DFT results

Crystal  Symmetry  System  Functional  Density of states within about 0.4 eV of the Fermi energy [states/eV per atom]
SrSi6  Cmcm  Al_Si center (site 2 of 3), 1 in 36  DFT-r2SCAN  0.258